DFT results

Crystal	System	Method	Remark	Result
otherwise H-covered Si(001)-2×1	reaction NH3(g) → NH2* + H* (dissociative adsorption) at the two atoms of one dimer (bare Si and bare Si), 2.36 nm² cell	transition-state theory on HSE06-D3(BJ)//r²SCAN+rVV10 with a CCSD(T) cluster correction	r2SCAN+rVV10 missed its lab check on barriers	log10 k (s⁻¹) for barrier crossing from the adsorbed state, 1000 °C 9.6
hydroxylated α-cristobalite SiO2(101) with 4.9 single silanols per nm²	reaction O-H* + ZrCl4 → O-ZrCl3* + HCl (first ligand exchange), 1.63 nm² supercell	transition-state theory on HSE06-D3(BJ)//r²SCAN+rVV10	r2SCAN+rVV10 missed its lab check on barriers; a lower path may exist; the saddle may be that of another motion	log10 k (s⁻¹) for barrier crossing from the adsorbed state, 100 °C 6.1; log10 k (s⁻¹) for barrier crossing from the adsorbed state, 200 °C 7.8; log10 k (s⁻¹) for barrier crossing from the adsorbed state, 300 °C 8.9; log10 k (s⁻¹) for barrier crossing from the adsorbed state, 400 °C 9.6